Relaxed structures from a DFT study of these cases:
- C on O's site with added H near the interface of amorphous Al2O3 on amorphous In3GaZn2O8
- C on O's site near the interface of amorphous Al2O3 on amorphous In3GaZn2O8

They can include metastable forms and reference structures, such as a clean host or a free molecule. Learned potentials proposed many of the starting structures, and made any amorphous part.

A periodic cell (Al52CGa10HIn30O157Zn20, net moment 1 μB), relaxed in HSE06:
271
Lattice="11 0 0 0 11 0 0 0 26.1985" pbc="T T T"
O 7.539 9.46 0.246
O 0.326 10.051 0.207
In 8.234 3.514 0.401
O 5.522 7.173 0.597
In 2.577 3.743 0.662
Zn 6.939 0.222 0.812
Zn 3.603 0.333 0.779
O 9.245 5.158 1.012
Ga 5.734 5.292 1.04
O 5.991 3.189 1.139
In 3.461 7.46 1.096
O 1.313 7.705 1.137
In 9.384 9.088 1.08
O 3.865 5.217 1.411
In 0.099 6.005 1.417
Zn 0.052 2.402 1.623
O 9.18 2.25 1.708
O 3.267 9.665 1.744
O 3.296 2.031 1.916
Zn 1.331 9.713 1.953
O 1.049 3.96 2.273
O 5.854 0.125 2.425
O 9.463 7.479 2.389
O 0.865 0.783 2.577
O 8.854 10.501 2.568
O 6.536 5.669 2.732
Zn 8.473 5.717 2.715
In 5.351 2.122 2.772
O 3.921 7.26 3.145
Zn 4.124 5.176 3.419
Ga 10.318 0.079 3.509
Ga 2.346 1.535 3.477
Zn 8.873 2.71 3.538
O 0.572 6.493 3.595
O 0.241 9.432 3.623
In 4.263 9.442 3.573
O 7.158 1.961 3.939
O 9.444 4.493 4.017
Ga 10.205 7.725 4.098
O 4.734 3.51 4.168
O 6.14 8.937 4.183
In 7.258 10.705 4.152
O 3.536 0.349 4.276
In 0.65 4.429 4.308
Zn 2.316 7.096 4.284
O 10.036 1.482 4.605
In 6.437 6.907 4.555
O 2.663 5.263 4.824
O 1.772 2.578 4.881
O 8.543 7.147 4.978
O 2.925 8.705 5.204
Zn 1.17 9.49 5.382
In 6.305 2.894 5.601
O 6.867 5.005 5.648
O 8.835 10.187 5.573
O 10.835 8.097 5.875
Zn 4.337 0.505 6.033
O 6.36 0.503 5.987
In 8.964 4.978 6.053
In 3.107 3.883 6.217
O 5.144 6.929 6.21
O 0.113 4.872 6.277
In 9.152 1.06 6.481
Zn 1.149 1.603 6.523
O 4.513 2.389 6.59
O 8.095 2.958 6.737
In 8.885 8.414 6.806
O 1.124 10.673 6.857
Zn 0.37 6.586 7.061
In 3.885 8.251 7.079
Zn 5.854 5.482 7.266
O 10.576 2.123 7.439
O 9.341 6.424 7.626
O 4.334 10.268 7.568
O 2.122 2.815 7.755
O 1.772 7.784 7.841
O 7.171 8.739 7.91
O 4.159 4.713 8.023
In 6.45 10.759 7.99
Ga 0.916 9.49 8.218
O 8.362 0.573 8.394
In 4.004 2.516 8.675
In 7.756 2.794 8.831
O 10.164 9.164 8.771
O 5.953 1.721 8.925
O 6.802 4.848 8.88
In 0.343 3.042 9.087
O 4.396 7.981 9.149
Zn 8.611 5.616 9.236
O 9.399 3.86 9.702
Zn 2.229 7.554 9.791
In 6.547 8.114 9.792
O 1.838 9.647 9.815
In 3.989 10.043 9.834
O 3.353 0.993 9.912
In 4.752 5.268 9.968
In 9.248 0.141 10.208
O 10.906 1.292 10.232
O 6.106 10.135 10.152
O 1.75 3.929 10.322
Ga 10.093 8.116 10.331
O 8.468 7.221 10.398
Zn 1.587 0.488 10.589
O 0.472 6.993 10.616
O 4.547 3.315 10.673
Zn 5.889 1.668 10.914
O 7.931 1.719 10.874
O 3.16 6.373 11.009
O 5.964 6.516 11.085
Ga 2.907 3.023 11.53
O 9.801 9.557 11.533
In 1.326 5.448 11.812
In 9.127 3.058 11.857
O 3.779 9.48 11.973
O 1.996 1.575 12.144
Zn 7.795 6.504 12.167
In 4.465 7.451 12.282
O 10.798 4.037 12.371
O 7.887 4.62 12.615
O 5.379 1.191 12.688
O 2.86 4.307 12.833
O 6.232 8.468 12.758
Zn 5.549 10.29 12.763
O 9.958 1.483 13.26
Ga 9.916 9.021 13.32
Ga 0.771 1.613 13.509
O 8.708 7.63 13.538
In 2.551 9.447 13.712
O 0.733 5.829 13.892
O 0.622 8.523 13.854
O 3.43 7.536 14.037
Al 10.877 4.342 14.083
Ga 5.887 2.044 14.203
O 5.644 3.886 14.251
Al 7.488 4.253 14.293
C 1.908 0.343 14.426
Zn 3.831 4.507 14.381
O 7.68 2.454 14.471
H 2.812 0.949 14.557
In 7.095 8.481 14.63
O 0.886 3.06 14.689
O 6.343 10.432 14.685
O 9.466 10.004 14.853
O 9.392 4.558 14.988
Al 0.715 7.147 14.971
In 9.114 1.121 15.188
O 7.247 5.72 15.383
O 5.234 1.557 15.928
O 10.185 7.279 15.906
Al 3.634 7.573 15.9
O 3.089 9.289 15.881
O 4.047 5.74 15.956
Al 8.95 5.985 15.968
O 5.607 7.663 16
O 1.899 6.804 16.198
Al 6.144 0.05 16.298
O 3 3.497 16.272
Al 9.762 8.996 16.317
Al 1.182 2.648 16.403
Al 5.761 5.845 16.443
Al 1.92 10.46 16.436
O 10.367 2.094 16.626
O 8.069 8.505 16.632
Al 2.366 5.151 16.741
O 7.816 0.421 16.788
O 1.971 1.15 16.923
Al 4.538 2.857 16.963
O 0.31 9.725 16.959
O 0.655 4.274 17.101
O 5.737 4.165 17.25
Al 9.782 3.569 17.432
O 5.497 9.844 17.419
O 8.891 5.147 17.529
Al 6.538 8.275 17.516
O 8.046 2.882 17.858
O 3.845 7.709 17.923
O 6.635 6.399 17.99
Al 7.271 4.452 18.132
Al 4.074 9.379 18.34
O 2.586 10.278 18.253
Al 7.905 1.225 18.354
O 4.19 2.028 18.462
O 2.538 5.288 18.489
Al 0.804 9.623 18.724
Al 2.527 1.167 18.767
O 1.425 2.573 18.933
Al 2.687 6.946 18.998
Al 1.089 4.362 19.114
O 6.459 0.618 19.177
O 10.182 3.488 19.218
O 1.312 8.003 19.179
O 6.806 8.544 19.267
O 10.133 9.095 19.296
O 9.322 0.885 19.369
O 0.019 5.754 19.456
O 0.763 0.204 19.609
Al 10.873 1.857 19.6
Al 7.195 6.814 19.715
O 7.488 4.755 19.888
Al 10.644 7.436 19.926
Al 5.064 1.556 19.98
Al 9.418 5.045 19.98
O 8.907 6.815 20.054
O 4.505 9.376 20.142
Al 6.351 10.008 20.297
Al 9.461 10.364 20.281
O 3.344 0.899 20.424
O 3.399 6.789 20.595
O 5.903 6.404 20.882
O 5.89 2.853 20.979
O 1.795 4.348 20.953
O 7.947 10.227 21.071
O 0.396 1.902 21.338
Al 6.11 4.652 21.337
Al 4.801 7.785 21.309
O 5.552 0.383 21.394
Al 0.92 0.192 21.512
Al 3.77 10.491 21.493
O 0.14 7.426 21.634
O 2.05 9.835 21.565
O 9.822 4.64 21.652
Al 2.915 5.513 21.696
O 10.377 10.404 21.765
O 6.14 8.809 21.965
Al 1.337 3.11 22.118
O 4.334 4.578 22.234
Al 6.488 1.695 22.311
Al 1.674 8.165 22.409
Al 0.093 5.76 22.545
O 3.598 8.301 22.59
O 8.143 2.307 22.703
Al 7.521 9.593 22.657
O 7.154 4.864 22.841
O 1.862 6.325 22.852
O 2.726 2.417 23.027
Al 8.796 4.116 22.997
O 3.955 10.928 23.299
O 0.612 4.061 23.363
O 0.992 0.409 23.456
Al 4.115 3.39 23.527
O 8.93 8.899 23.478
Al 10.4 9.987 23.455
O 7.004 0.094 23.565
O 5.556 2.378 23.695
O 9.773 5.89 23.768
Al 2.623 0.859 23.895
O 0.701 8.804 23.868
O 4.967 6.455 24.067
Al 6.504 5.769 24.239
Al 4.104 7.92 24.217
Al 8.522 1.514 24.265
Al 5.387 10.814 24.344
Al 9.199 7.379 24.422
O 9.799 0.319 24.573
O 9.318 3.359 24.613
O 7.506 7.116 24.844
O 5.35 9.11 24.81
Al 0.049 3.825 24.989
O 3.986 3.377 25.307
O 2.78 8.056 25.349
Al 0.507 0.586 25.364
O 2.324 0.604 25.567
Al 5.662 2.572 25.597
O 6.563 4.624 25.584
Al 0.977 8.4 25.627
O 7.436 1.785 25.651
O 5.167 0.757 25.832
O 10.217 7.773 25.794
Al 6.503 8.216 25.818
O 0.424 2.302 25.862
O 1.006 4.918 25.987

A periodic cell (Al52CGa10HIn30O157Zn20, charge -1), relaxed in HSE06:
271
Lattice="11 0 0 0 11 0 0 0 26.1985" pbc="T T T"
O 0.333 10.05 0.218
In 8.289 3.505 0.35
O 7.547 9.456 0.266
In 2.584 3.736 0.673
O 5.561 7.152 0.691
Zn 6.925 0.217 0.81
Zn 3.623 0.317 0.767
O 9.252 5.152 1.046
O 5.988 3.18 1.148
Ga 5.75 5.259 1.056
In 3.478 7.44 1.107
In 9.395 9.096 1.09
O 1.317 7.712 1.179
O 3.874 5.202 1.429
In 0.093 6.017 1.409
Zn 0.062 2.389 1.614
O 9.191 2.246 1.7
O 3.278 9.661 1.749
O 3.304 2.014 1.92
Zn 1.344 9.711 1.957
O 1.062 3.933 2.283
O 5.851 0.115 2.433
O 9.443 7.486 2.403
O 0.87 0.774 2.583
O 8.856 10.504 2.582
Zn 8.473 5.703 2.728
In 5.351 2.116 2.773
O 6.537 5.625 2.769
O 3.927 7.255 3.158
Zn 4.136 5.173 3.429
Ga 10.324 0.08 3.512
Ga 2.351 1.527 3.475
Zn 8.872 2.704 3.522
O 0.56 6.481 3.596
O 0.239 9.429 3.625
In 4.273 9.437 3.569
O 7.16 1.955 3.939
O 9.447 4.478 4.028
Ga 10.202 7.721 4.097
O 4.728 3.498 4.182
O 6.145 8.933 4.197
In 7.266 10.7 4.151
O 3.531 0.336 4.283
In 0.649 4.417 4.302
Zn 2.306 7.088 4.265
In 6.446 6.899 4.545
O 10.037 1.484 4.607
O 2.659 5.258 4.818
O 1.778 2.568 4.883
O 8.546 7.137 4.986
O 2.917 8.696 5.195
Zn 1.171 9.491 5.373
In 6.308 2.888 5.599
O 8.838 10.185 5.58
O 6.879 4.992 5.653
O 10.841 8.09 5.872
Zn 4.342 0.494 6.03
O 6.364 0.498 5.987
In 8.972 4.961 6.058
In 3.111 3.871 6.2
O 5.136 6.9 6.177
O 0.123 4.862 6.277
In 9.161 1.057 6.485
Zn 1.148 1.605 6.523
O 4.515 2.377 6.587
O 8.091 2.947 6.744
In 8.894 8.405 6.803
O 1.104 10.675 6.846
In 3.881 8.217 7.05
Zn 0.375 6.576 7.052
Zn 5.856 5.476 7.256
O 10.575 2.151 7.423
O 4.343 10.232 7.542
O 9.35 6.409 7.627
O 2.123 2.814 7.755
O 1.77 7.777 7.832
O 7.169 8.719 7.884
O 4.154 4.715 8.001
In 6.465 10.746 7.979
Ga 0.901 9.483 8.198
O 8.37 0.569 8.397
In 4.009 2.521 8.662
O 10.153 9.137 8.738
In 7.746 2.795 8.831
O 5.954 1.717 8.918
O 6.79 4.86 8.88
In 0.338 3.059 9.079
O 4.414 7.922 9.104
Zn 8.607 5.608 9.229
O 9.387 3.856 9.699
Zn 2.196 7.563 9.783
In 6.541 8.092 9.764
O 1.826 9.649 9.788
In 3.994 10.013 9.766
O 3.385 0.966 9.862
In 4.718 5.307 9.942
O 6.113 10.111 10.114
In 9.233 0.167 10.228
O 10.915 1.28 10.187
O 1.726 3.999 10.296
Ga 10.062 8.121 10.309
O 8.449 7.208 10.39
Zn 1.619 0.519 10.545
O 4.524 3.342 10.64
O 0.448 7.015 10.62
Zn 5.854 1.683 10.901
O 7.909 1.732 10.874
O 3.133 6.404 11.005
O 5.943 6.521 11.096
Ga 2.884 3.096 11.509
O 9.749 9.557 11.51
In 1.295 5.481 11.826
In 9.112 3.068 11.861
O 3.774 9.45 11.853
O 1.992 1.644 12.077
Zn 7.763 6.481 12.159
In 4.442 7.451 12.288
O 10.766 4.089 12.352
O 7.841 4.603 12.6
O 5.346 1.189 12.668
Zn 5.505 10.298 12.736
O 2.887 4.375 12.806
O 6.172 8.494 12.787
O 9.956 1.504 13.212
Ga 9.865 8.997 13.296
Ga 0.796 1.499 13.464
O 8.644 7.622 13.518
In 2.392 9.495 13.451
O 0.551 8.403 13.723
O 0.782 5.751 13.948
O 3.357 7.691 14.013
Al 10.89 4.279 14.079
Ga 5.891 2.002 14.197
O 5.627 3.843 14.24
Al 7.458 4.232 14.282
Zn 3.796 4.405 14.407
C 1.723 0.161 14.456
H 2.665 0.739 14.505
O 7.681 2.437 14.453
O 0.905 2.981 14.649
In 7.079 8.529 14.631
O 6.386 10.514 14.657
O 9.458 9.991 14.829
O 9.386 4.546 14.949
Al 0.681 7.126 14.943
In 9.153 1.128 15.156
O 7.225 5.705 15.365
Al 3.589 7.568 15.814
O 5.257 1.575 15.949
O 4.03 5.763 15.891
Al 8.935 5.971 15.925
O 10.154 7.285 15.874
O 5.58 7.688 15.962
O 3.113 9.346 16.087
O 3.014 3.518 16.25
O 1.885 6.843 16.172
Al 6.215 0.099 16.288
Al 9.734 9.003 16.319
Al 1.75 10.564 16.281
Al 1.189 2.637 16.382
Al 5.739 5.87 16.427
O 10.365 2.113 16.613
O 8.034 8.531 16.615
Al 2.35 5.182 16.739
O 7.882 0.437 16.789
O 1.964 1.175 17.006
Al 4.542 2.873 16.976
O 0.261 9.736 16.986
O 0.678 4.269 17.084
O 5.723 4.2 17.245
Al 9.792 3.582 17.442
O 5.529 9.891 17.37
O 8.898 5.159 17.494
Al 6.497 8.291 17.516
Al 3.877 9.426 17.696
O 8.038 2.908 17.841
O 3.911 7.703 17.904
O 6.637 6.427 17.965
Al 7.273 4.487 18.117
Al 7.937 1.258 18.35
O 2.582 10.312 18.391
O 4.182 2.075 18.483
O 2.551 5.342 18.483
Al 0.838 9.651 18.747
Al 2.52 1.173 18.807
O 1.428 2.6 19.012
Al 2.761 7.006 19.026
O 6.455 0.67 19.128
O 10.154 3.486 19.223
Al 1.141 4.384 19.153
O 1.325 7.997 19.151
O 6.837 8.587 19.237
O 10.161 9.11 19.335
O 9.291 0.89 19.432
O 0.028 5.74 19.475
O 0.739 0.233 19.654
Al 10.866 1.877 19.651
Al 7.213 6.861 19.697
O 7.502 4.788 19.87
Al 10.676 7.441 19.922
Al 5.061 1.607 19.989
Al 9.42 5.052 19.998
O 8.928 6.83 20.038
Al 6.331 10.104 20.164
Al 9.423 10.341 20.316
O 4.655 9.376 20.392
O 3.378 0.939 20.466
O 3.419 6.825 20.634
O 5.885 2.945 20.949
O 5.92 6.45 20.858
O 1.83 4.366 20.973
O 7.882 10.095 21.072
Al 6.122 4.726 21.334
O 5.656 0.479 21.402
O 0.387 1.92 21.387
Al 4.845 7.841 21.407
Al 0.895 0.197 21.541
Al 3.77 10.498 21.485
O 0.161 7.436 21.633
O 2.046 9.849 21.587
O 9.815 4.639 21.67
Al 2.926 5.552 21.724
O 10.334 10.432 21.802
Al 1.365 3.121 22.13
Al 6.473 1.827 22.273
O 4.349 4.629 22.266
Al 1.691 8.162 22.436
O 6.148 8.573 22.399
Al 0.095 5.769 22.553
O 8.139 2.288 22.748
O 3.556 8.254 22.672
Al 7.521 9.507 22.694
O 7.161 4.882 22.851
O 1.846 6.317 22.88
O 2.752 2.429 23.045
Al 8.809 4.121 23.039
O 3.996 10.928 23.286
O 0.63 4.068 23.368
O 1.01 0.415 23.47
O 8.963 8.87 23.508
Al 10.404 9.957 23.476
Al 4.122 3.433 23.552
O 7.065 0.016 23.659
O 5.575 2.429 23.697
O 9.782 5.915 23.765
Al 2.656 0.855 23.892
O 0.717 8.804 23.895
Al 8.393 1.302 24.234
O 4.939 6.399 24.227
Al 6.511 5.771 24.267
Al 4.112 7.893 24.27
Al 5.403 10.752 24.357
Al 9.2 7.369 24.46
O 9.805 0.287 24.588
O 9.342 3.443 24.647
O 7.515 7.102 24.908
Al 0.07 3.825 24.99
O 5.275 9.104 24.971
O 3.993 3.376 25.328
Al 0.522 0.582 25.351
O 2.767 8.012 25.39
O 2.343 0.583 25.562
Al 5.676 2.578 25.601
O 6.589 4.598 25.596
O 7.444 1.767 25.662
Al 0.987 8.391 25.651
O 5.176 0.76 25.814
O 10.234 7.752 25.828
O 0.451 2.297 25.86
Al 6.499 8.198 25.873
O 1.017 4.917 26.004

A periodic cell (Al52CGa10HIn30O157Zn20, charge +6, net moment 1 μB), relaxed in HSE06:
271
Lattice="11 0 0 0 11 0 0 0 26.1985" pbc="T T T"
O 7.645 9.444 0.221
O 0.267 9.944 0.334
In 8.205 3.347 0.523
In 2.736 3.851 0.593
Zn 3.481 0.366 0.651
O 5.652 7.369 0.703
Zn 6.877 0.14 0.762
O 6.095 2.863 1.093
O 9.263 4.992 1.139
Ga 5.907 5.552 1.05
In 0.061 5.971 1.072
In 3.552 7.522 1.1
In 9.41 8.997 1.134
O 1.385 7.616 1.174
O 4.042 5.288 1.373
Zn 0.107 2.678 1.659
O 3.234 9.745 1.744
O 3.29 2.096 1.848
O 9.292 2.204 1.926
Zn 1.333 9.522 2.01
O 1.064 4.291 2.26
O 5.904 0.074 2.47
O 9.715 7.4 2.461
O 0.874 0.944 2.587
O 8.9 10.404 2.732
In 5.337 2.083 2.808
O 6.625 5.749 2.816
Zn 8.584 5.731 2.789
O 4.05 7.372 3.163
Zn 4.272 5.276 3.345
Ga 10.36 0.266 3.432
Ga 2.375 1.625 3.436
In 4.402 9.632 3.466
Zn 8.966 2.744 3.733
O 0.238 9.536 3.653
O 7.181 1.982 4.013
O 4.803 3.582 4.189
O 9.549 4.556 4.21
Ga 10.186 7.948 4.231
In 7.333 10.785 4.159
O 3.748 0.631 4.253
In 0.723 4.64 4.339
Zn 2.536 7.249 4.399
O 6.142 9.099 4.399
O 0.617 6.776 4.518
In 6.449 7.061 4.615
O 2.77 5.354 4.722
O 10.027 1.411 4.837
O 1.762 2.715 4.818
O 8.555 7.41 5.044
O 3.067 8.984 5.142
Zn 1.296 9.72 5.256
In 6.463 3.049 5.626
O 6.839 5.148 5.742
In 3.341 3.842 5.898
O 8.431 10.412 6.011
Zn 4.424 0.63 6.084
In 8.943 5.139 6.152
O 10.76 8.61 6.2
O 6.506 0.611 6.256
O 5.173 7.122 6.35
Zn 1.234 1.762 6.535
O 4.719 2.503 6.677
O 0.134 4.933 6.671
Zn 0.496 6.842 6.694
O 1.208 10.877 6.723
In 9.282 1.196 6.821
O 8.25 3.108 6.849
In 3.972 8.574 7.03
In 8.66 8.533 7.09
Zn 5.809 5.624 7.383
O 2.211 3.182 7.543
O 9.123 6.564 7.609
O 1.961 7.988 7.738
O 4.294 10.527 7.708
Ga 0.645 9.51 7.872
O 10.893 1.94 8.012
O 6.893 8.912 8.232
O 4.177 4.944 8.252
In 6.479 10.98 8.341
In 0.421 3.927 8.56
O 8.382 0.918 8.712
In 3.968 2.844 8.71
O 10.001 9.177 8.688
In 7.666 2.969 8.955
O 6.778 4.924 9.009
O 5.761 1.852 9.189
Zn 8.477 5.895 9.267
O 1.358 10.136 9.492
Zn 0.735 1.022 9.59
O 9.506 4.199 9.585
Zn 2.18 7.679 9.64
In 3.345 10.614 9.728
O 2.727 1.555 9.882
O 4.244 8.808 9.958
In 4.865 5.445 10.165
In 6.534 8.517 10.284
Ga 10.094 8.358 10.354
O 1.309 4.061 10.512
O 0.491 7.193 10.531
O 8.475 7.405 10.476
O 6.764 10.582 10.553
O 4.376 3.527 10.835
In 8.702 0.386 10.897
O 3.115 6.562 10.941
O 10.499 1.557 11.057
O 7.746 2.376 11.067
Zn 5.801 2.217 11.222
O 5.963 6.731 11.272
Ga 2.674 3.177 11.536
In 9.389 3.55 11.572
O 9.759 9.649 11.603
In 1.341 5.762 11.84
Zn 7.863 6.574 12.143
In 4.04 8.065 12.096
O 2.791 9.781 12.39
O 2.175 1.708 12.55
O 5.831 8.981 12.53
Zn 6.311 10.78 12.597
Ga 0.366 1.596 12.713
O 8.342 4.866 12.787
H 1.968 9.43 12.816
O 2.683 4.489 12.885
O 5.198 1.35 12.951
O 10.744 3.3 13.143
O 8.119 0.05 13.168
Ga 9.17 9.492 13.374
O 8.236 7.878 13.561
O 0.293 6.021 13.653
O 10.696 0.38 13.817
In 3.206 0.482 13.834
Zn 4.245 5.07 13.819
O 4.37 7.071 13.935
O 5.852 4.037 14.03
O 0.927 8.871 14.161
In 6.349 7.992 14.325
Ga 5.972 2.248 14.393
Al 7.706 4.333 14.362
Al 10.881 4.484 14.433
O 7.785 2.536 14.539
Al 0.686 7.297 14.867
C 4.352 10.053 14.989
In 9.013 0.956 15.06
O 5.644 10.063 15.096
Al 0.503 10.318 15.102
O 9.577 9.79 15.198
O 1.697 0.732 15.37
O 9.392 4.543 15.392
O 3.638 9.135 15.43
O 7.269 5.671 15.5
O 2.079 6.627 15.691
O 0.899 4.051 15.81
Al 3.764 7.292 15.805
O 4.134 5.448 15.936
O 5.349 1.524 16.02
O 10.34 7.18 16.028
O 3.035 3.098 16.238
O 5.617 7.449 16.181
Al 1.324 2.25 16.297
Al 2.446 4.871 16.313
Al 8.834 6.238 16.315
O 10.416 2.047 16.362
Al 5.779 5.614 16.539
O 7.855 0.26 16.71
Al 9.775 8.787 16.722
O 0.366 9.676 16.79
Al 6.109 0.137 16.904
O 8.194 7.952 16.852
Al 9.695 3.559 17.047
Al 4.529 2.741 17.054
O 5.766 3.968 17.334
Al 6.603 8.044 17.594
O 5.577 9.623 17.625
O 8.155 2.865 17.68
O 3.65 7.596 17.733
O 8.969 5.143 17.771
O 2.263 5.113 18.102
O 6.594 6.153 18.097
O 2.789 10.293 18.112
Al 8.037 1.231 18.185
O 1.441 2.097 18.162
Al 7.29 4.336 18.207
Al 4.063 9.167 18.368
Al 1.065 9.565 18.372
O 4.09 1.928 18.531
O 6.389 0.876 18.672
O 10.501 3.425 18.844
Al 2.559 6.734 18.811
Al 2.611 0.914 18.869
O 10.059 8.986 18.884
O 1.306 7.947 19.018
O 9.384 0.781 19.194
Al 10.961 1.673 19.22
Al 1.109 4.284 19.17
O 6.791 8.274 19.337
O 0.858 0.012 19.393
O 0.143 5.71 19.506
Al 9.469 4.994 19.779
Al 7.224 6.585 19.799
Al 10.657 7.424 19.817
Al 5.138 1.47 19.92
O 7.544 4.59 19.948
O 8.953 6.736 19.998
Al 9.469 10.2 20.056
O 4.481 9.109 20.157
O 3.396 6.522 20.371
Al 6.325 9.61 20.41
O 3.302 0.775 20.51
O 1.953 4.037 20.756
O 0.55 1.793 20.923
O 7.971 10.052 20.92
O 5.938 2.686 21.003
O 5.915 6.204 20.95
O 5.644 0.188 21.123
Al 0.996 0.024 21.242
Al 4.767 7.544 21.257
Al 6.138 4.474 21.421
O 2.094 9.6 21.426
Al 3.764 10.309 21.423
O 9.829 4.532 21.479
O 0.105 7.425 21.544
O 10.426 10.247 21.509
Al 2.941 5.305 21.565
Al 1.355 2.876 22
O 6.179 8.624 21.962
O 4.357 4.45 22.241
Al 6.585 1.504 22.293
Al 0.025 5.69 22.341
Al 1.673 8.016 22.319
O 1.787 6.108 22.621
O 3.597 7.974 22.56
Al 7.614 9.469 22.586
O 8.227 2.192 22.675
Al 8.876 4.037 22.926
O 7.186 4.714 22.919
O 2.734 2.307 23.021
O 1.005 0.323 23.053
O 0.525 3.814 23.194
O 3.952 10.78 23.183
Al 10.562 10.013 23.268
O 9.061 8.895 23.42
O 6.961 10.95 23.401
Al 4.153 3.229 23.508
O 9.786 5.82 23.629
Al 2.544 0.679 23.728
O 5.583 2.177 23.671
O 0.772 8.75 23.833
Al 4.156 7.768 24.208
Al 5.381 10.702 24.232
Al 8.701 1.551 24.267
Al 6.616 5.684 24.313
O 5.035 6.308 24.279
Al 9.303 7.344 24.317
O 9.957 0.293 24.512
O 9.356 3.299 24.616
O 5.385 9.014 24.722
O 7.603 7.117 24.777
Al 0.124 3.649 24.874
O 4.087 3.26 25.295
O 2.197 0.391 25.402
O 2.829 7.986 25.352
Al 0.425 0.505 25.587
O 7.52 1.64 25.6
Al 5.681 2.333 25.581
Al 1.04 8.347 25.59
Al 6.598 8.229 25.727
O 5.148 0.573 25.785
O 6.746 4.726 25.805
O 1.096 4.789 25.818
O 10.315 7.601 25.779
O 0.405 2.23 25.951
